{"compound": "interstitial H near the interface of SiO2 on 4H-SiC(1-100)", "system": "1.8 Å into the amorphous SiO2 from interface 1, bonded to 1 O at charge +1, bonded to 1 O at charge -1, Fermi level at the VBM of 4H-SiC, against H2 molecules", "method": "HISS", "remark": "one site in one model; the H stays a proton, with its electrons on the stack's own atoms; not checked against measurements", "ΔEf, charge state 0 [eV]": 0.54, "ΔEf, charge state -1 [eV]": 2.61}
{"compound": "flake-C13 adsorbed on Mo(321)", "system": "flake-C13: three fused rings of six bare carbon atoms, around one that they share", "method": "RPBE//rev-vdW-DF2", "remark": "the same calculation in rev-vdW-DF2 missed its lab check", "ΔE_form (ref. CH4(g) and H2(g)) [eV]": 21.36}
{"compound": "Ir(211) with adsorbed cyclo-BBB", "method": "rev-vdW-DF2", "remark": "this method missed its lab check; some starts fell apart, so it may be short-lived", "ΔE_form (ref. BH3(g) and H2(g)) [eV]": -3.88}
{"compound": "SiH2OC(CH3)(CHC(CH3)(O))* on Rh(211)", "method": "r²SCAN+rVV10//rev-vdW-DF2", "remark": "the same calculation in rev-vdW-DF2 missed its lab check; some starts fell apart, so it may be short-lived; the slab's lower magnetic state isn't used", "E_form using CH4, H2O, SiH4 and H2 gases as references [eV]": 1.45}
{"compound": "CCCO adsorbed on Ru(10-15)", "method": "rev-vdW-DF2", "remark": "this method missed its lab check", "formation energy referenced to gas-phase CH4, H2O and H2 [eV]": 3.52}
{"compound": "Cl occupying the oxygen site in amorphous 1:3:2 In-Ga-Zn oxide", "system": "averaged over sites, EF = CBM, ½Cl2 and ½O2 references", "method": "HISS", "remark": "a learned potential made the glass; not checked against measurements", "ΔEf (charge +1) [eV]": 3.06}
{"compound": "fluorine-on-oxygen substitutional defect in InGaZnO4 (amorphous, 270 K/ps cooling)", "system": "O site, original bond lengths 1.89 Å (Ga) and 2.04, 2.04, 2.10 Å (Zn), Fermi energy at the CBM, relative to ½F2 and ½O2", "method": "r²SCAN", "remark": "a learned potential made the glass; not checked against measurements; one site in one model; may include the glass's own relaxation; in a larger cell the conduction band may take its electrons; includes a lasting rearrangement of the glass", "ΔEf (charge -1) [eV]": 0.46}
{"compound": "N occupying the oxygen site in amorphous 1:1:4 In-Ga-Zn oxide", "system": "O site, d(O–Ga) = 1.84, 1.88 Å and d(O–Zn) = 2.02, 2.25 Å in the defect-free cell, EF = E_CBM, chemical potentials from ½N2 and ½O2", "method": "HISS", "remark": "a learned potential made the glass; not checked against measurements, and a related check on crystals missed; one site in one model; includes a lasting rearrangement of the glass", "ΔEf (charge -1) [eV]": 3.30}
{"compound": "cyclo[CH(SiCl)CHCHCHCH] adsorbed on Ni/Si-terminated NiSi(111)", "method": "RPBE//rev-vdW-DF2", "remark": "the same calculation in rev-vdW-DF2 missed its lab check", "E_form using HCl, SiH4, CH4 and H2 gases as references [eV]": 5.42}
{"compound": "Mo((CH3)3CN)(N(CH3)2)2 adsorbed on Si-terminated hexagonal MoSi2(10-11)", "method": "rev-vdW-DF2", "remark": "this method missed its lab check", "E_f (vs. Mo(s), CH4(g), NH3(g), H2(g)) [eV]": 5.02}
{"compound": "SiI adsorbed on Si-terminated ZrSi2(021) (axes c < a < b)", "method": "rev-vdW-DF2", "remark": "this method missed its lab check; some starts fell apart, so it may be short-lived", "formation energy referenced to gas-phase SiH4, HI and H2 [eV]": -1.79}
{"compound": "F interstitial in an amorphous In-Ga mixed oxide (In:Ga = 1:2 by moles of metal)", "system": "site where it relaxes to a fluoride ion in charge state -1, F coordinated to two Ga atoms at 1.87 and 2.00 Å, EF at the CBM, relative to ½F2", "method": "r²SCAN", "remark": "a learned potential made the glass; not checked against measurements; one site in one model", "ΔEf (charge -1) [eV]": -2.67}
{"compound": "N on O's site in amorphous Ga2O3", "system": "at an O site originally bonded to Ga at 1.86 Å, Ga at 1.90 Å, Ga at 1.92 Å, Fermi level at the conduction band minimum, against ½N2 and ½O2", "method": "r²SCAN", "remark": "a learned potential made the glass; not checked against measurements, and a related check on crystals missed; a single hole may be bound too weakly; one site in one model", "ΔEf (charge 0) [eV]": 4.84}
{"compound": "Ta(CH3OH)(CH3O)3N on N-terminated ε-TaN(10-11)", "method": "rev-vdW-DF2", "remark": "this method missed its lab check", "formation energy (reference states: Ta(s), CH4(g), H2O(g), NH3(g), H2(g)) [eV]": -2.97}
{"compound": "N occupying the oxygen site in amorphous 5:1:3 In-Ga-Zn oxide", "system": "O site, original bond lengths Ga–O 1.92 Å, Zn–O 2.14 Å, In–O 2.26 and 2.28 Å, EF at the CBM, referenced to ½N2 and ½O2", "method": "DD-PBE0", "remark": "a learned potential made the glass; not checked against measurements, and a related check on crystals missed; a single hole may be bound too weakly; one site in one model", "ΔEf (charge 0) [eV]": 4.89}
{"compound": "CH3CHC* on TiSi2(131) (C54 phase, Si/Ti termination, cell with a < b < c)", "method": "rev-vdW-DF2", "remark": "this method missed its lab check", "ΔE_form (ref. CH4(g) and H2(g)) [eV]": 2.21}
{"compound": "Mo(NH2)(OH) adsorbed on Mo/N-terminated β-Mo2N(001)", "method": "optB88-vdW//rev-vdW-DF2", "remark": "the same calculation in rev-vdW-DF2 missed its lab check; the program warned about an electronic state", "E_f (vs. Mo(s), NH3(g), H2O(g), H2(g)) [eV]": -1.76}
{"compound": "SiC on the Al-terminated (001) surface of θ-phase CuAl2", "method": "r²SCAN+rVV10//rev-vdW-DF2", "remark": "the same calculation in rev-vdW-DF2 missed its lab check", "formation energy referenced to gas-phase CH4, SiH4 and H2 [eV]": 2.23}
{"compound": "cyclo[C(CH2CH3)(SiH2)CHCHCHCH] on the Ni termination of δ-Ni2Si(100) (cell axes b < a < c)", "method": "RPBE//rev-vdW-DF2", "remark": "the same calculation in rev-vdW-DF2 missed its lab check", "formation energy referenced to gas-phase CH4, SiH4 and H2 [eV]": 6.95}
{"compound": "CHOH adsorbed on the N/Ti-terminated TiN(100) surface", "method": "rev-vdW-DF2", "remark": "this method missed its lab check", "formation energy referenced to gas-phase CH4, H2O and H2 [eV]": 2.08}
{"compound": "an O vacancy in amorphous In-Ga-Zn oxide (In:Ga:Zn = 10:1:1)", "system": "mean over 3 sites with 3 In + 1 Zn around the O site, Fermi level at the conduction band minimum, against ½O2", "method": "HSE06", "remark": "a learned potential made the glass; not checked against measurements", "ΔEf (charge +2) [eV]": 1.48}
{"compound": "surface monovacancy on fcc Cu(111)", "system": "without surface reconstruction", "method": "PBEsol", "remark": "not checked against measurements", "E_form vs. bulk [eV]": 0.92}
{"compound": "O interstitial in an amorphous Ga-Zn mixed oxide (Ga:Zn = 1:5 by moles of metal)", "system": "site relaxing to a peroxide at q = 0, first O: d(O–Ga) = 1.94 Å, d(O–Zn) = 2.05, 2.23 Å, second O: d(O–Zn) = 1.97, 2.14 Å, EF = E_CBM, μ_O = ½E(O2)", "method": "HSE06", "remark": "a learned potential made the glass; not checked against measurements, and a related check on crystals missed; one site in one model", "ΔEf (charge 0) [eV]": 0.93, "ΔEf (charge -2) [eV]": -1.33}
{"compound": "interstitial F in amorphous In-Ga-Zn oxide (In:Ga:Zn = 1:4:1)", "system": "at a site where it rests at charge -1 as a fluoride ion, with F bonded to Ga at 2.07 Å, Ga at 2.24 Å, In at 2.35 Å, Fermi level at the conduction band minimum, against ½F2", "method": "HISS", "remark": "a learned potential made the glass; not checked against measurements; one site in one model", "ΔEf (charge -1) [eV]": -3.52}